First-principles data

* Cd₄HgS₄Te (space group Cm, no. 8): Stillinger-Weber (force field) lowest zone-center optical phonon frequency (negative if imaginary) 57.17 cm⁻¹
* Fe₂CrCSn (space group P4/mmm, no. 123): rVV10 (remark: doubtful) enthalpy of formation 0.1 eV atom⁻¹
* SrCu₂O₂ (space group I4₁/amd, no. 141), (100)-plane biaxial strain: -1%: r2SCAN meta-GGA average electron effective mass 0.33 m₀
* Al₃S₄ (space group C2/m, no. 12): PET-OMat-S (machine-learned potential) Voigt–Reuss–Hill shear modulus 44.75 GPa, Young's modulus (Voigt–Reuss–Hill average) 108.5 GPa, Hill-averaged Poisson ratio 0.212, polycrystalline longitudinal sound velocity 6.632 km/s, shear sound speed (polycrystalline) 4.008 km/s, Debye temperature from elastic wave velocities 505.1 K
* Fe₃Ga₂Si₄ (space group Cmcm, no. 63): GGA-PBEsol V/N 12 Å³/atom
* Cr₂TaNb₂N₅ (space group P1, no. 1): GGA-PBEsol ρ 9.214 g cm⁻³, average nearest-neighbor distance 2.056 Å, lattice constant a 5.254 Å, length of lattice vector b 6.070 Å, unit-cell parameter c 6.732 Å, mean bond length between the Ta site and its 6 nearest neighbours 2.146 Å
* Sn3HfS3Se5 (space group P3m1), -1% biaxial strain in the (0001) plane: HLE17 median energy of optical transitions 4.717 eV
* Y2CoPdC (space group P4/mmm), +1% biaxial strain in the (001) plane: r2SCAN meta-GGA electronic density of states near the Fermi level (within about 0.2 eV) 0.447 states/eV per atom, E_strain 2.852 meV per atom, mean in-plane stress (negative in compression) 2.624 GPa
* HfTiZr₂Ni₂Si₆ (space group Cm, no. 8): r2SCAN-L (remark: doubtful: it includes the strain energy of another functional's geometry) enthalpy of formation -0.4 eV atom⁻¹
* C₁₀H₁₀F₆ClN₂P (space group C2/m, no. 12), +1.5% shear deformation between [100] and [010]: r2SCAN+D3(BJ) E_strain 0.009 meV per atom, τ_shear 0.019 GPa
* FeCu2Al4 (space group R-3m), R-3m order with 100% unlike pairs: r2SCAN meta-GGA (remark: doubtful: the average over energy may be far from the value at the Fermi level itself, and can even change the other way) electronic density of states near the Fermi level (within about 0.4 eV) 0.344 states/eV per atom
* Al₂PbZrO₆ (space group R3, no. 146), ordered R3 structure with 23% unlike-atom pairs: r2SCAN+rVV10 (remark: doubtful: it includes the strain energy of another functional's geometry) configurational energy relative to the ordered R3 structure containing 100% unlike pairs 80.02 meV per atom
* Co₂Sn₃ (space group P4̄c2, no. 116), (001)-plane biaxial strain: -1%: GGA-PBEsol (remark: doubtful) spin polarization near the Fermi level -8.75 %, max. atomic spin moment ms 0.455 μ_B, E_strain 2.557 meV per atom
* CaLaBiZrO₆ (space group R3, no. 146): SevenNet-0 (machine-learned potential) bulk modulus K 81 GPa
* lead iron tantalate (space group Pmm2, no. 25): r2SCAN+SOC (remark: not the ground state) magnetic moment per atom 0.5 μ_B/atom
* Ru₂VO₆ (space group P4₂/mnm, no. 136), in the Ta₂VO₆ lattice: HISS electronic density of states near the Fermi level (within about 0.4 eV) 0.216 states/eV per atom
* BaCa₃Ni₆Cu₂ (space group R3m, no. 160): GGA-PBEsol electronic density of states near the Fermi level (within about 0.4 eV) 0.657 states/eV per atom
* ordered BaZn₀.₅Mg₀.₅ (space group Imm2, no. 44), in the Ba₂ZnAl lattice: HSE12s+SOC calculated bandgap 0.0 eV
* HfCo₆Sn (space group P4/mmm, no. 123): PET-OMat-S (machine-learned potential) Voigt–Reuss–Hill shear modulus 54.14 GPa, Young's modulus (Voigt–Reuss–Hill average) 144.9 GPa, C11 175.4 GPa, C12 132.8 GPa, C13 134.5 GPa, C33 190.3 GPa
* NaBa₂O₆Br (space group Fm3̄m, no. 225), in the NaBa₂O₆I lattice: GGA-PBEsol calculated min. direct gap 0.682 eV
* Ca₂PbCl₆ (space group P3̄1m, no. 162), ordered P3̄1m structure with 33% unlike-atom pairs: rev-vdW-DF2 enthalpy of formation -2.1 eV atom⁻¹
* SrLa₂S₂F₄ (space group I4/mmm, no. 139): r2SCAN meta-GGA enthalpy of formation -3.7 eV atom⁻¹
* Mg2MoInO6 (space group R3), +1% biaxial strain in the (0001) plane: SCAN magnetic moment per atom 0.1 μ_B/atom
* C₅FeO₅ (space group C2/c, no. 15), pressurized to 3 GPa: HSE06+D3 (remark: doubtful) directionally averaged hole effective mass (harmonic mean) 5.067 m₀